First-principles data

gaseous Ni(acac)I, acac: acetylacetonate / PW6B95-D3(BJ)//ωB97X-D3(BJ) (remark: the singlet is spin-contaminated, so the true gap may be twice this) / E_S − E_T: 33.3 kJ mol⁻¹